Computed values

With r²SCAN+rVV10, for the best-conducting or the mean polarisation, we obtain for Cu2SeS3 (P21) an energy of the first plasmon for the polarisation of highest conductivity or averaged over polarisations of 1.81 eV.
Calculations on the magnesium copper tin germanide Mg2Cu2SnGe (P-4m2, tetragonal) with r²SCAN+rVV10, for the best-conducting or the mean polarisation yield an energy of the first plasmon for the polarisation of highest conductivity or averaged over polarisations of 2.15 eV.
Calculations on the Ba-Pd-Al compound BaPd2Al2 (P4/nmm, tetragonal) with r²SCAN, for the best-conducting or the mean polarisation (remark: above a zero of ε1 at 5.79 eV that is too damped to count) yield an energy of the first plasmon for the polarisation of highest conductivity or averaged over polarisations of 11.58 eV.
Calculations on the Ni-Pt-Al compound NiPt2Al6 (P-3m1, trigonal) (wavelength: 532, thickness: 10) with PBEsol, for the best-conducting or the mean polarisation (remark: above a zero of ε1 at 2.71 eV that is too damped to count) yield an energy of the first plasmon for the polarisation of highest conductivity or averaged over polarisations of 17.12 eV.